Formula  Case  Method  Remark  Activation energy for molecular desorption from the Arrhenius equation at 250 °C [eV]  lg(A/s⁻¹) for desorption of the undissociated molecule, T = 250 °C  log10 of the first-order rate constant for molecular desorption in s⁻¹ at 150 °C  log10 of the first-order rate constant for molecular desorption in s⁻¹ at 250 °C  log10 of the first-order rate constant for molecular desorption in s⁻¹ at 350 °C
HfO2 (amorphous, bare surface)  HfCl4 adsorbed on a full inhibitor layer of aniline (bound by aniline → C6H6N* + H*; 1.7 per nm²), less one molecule per cell,, surface cell area 1.19 nm²  transition-state theory on r²SCAN+rVV10  not checked against measurements; one patch of a glass that a learned potential made; the reference layer relaxed to a lower form; with estimated vibrations  2.99  17.1  -18.5  -11.7  -7.1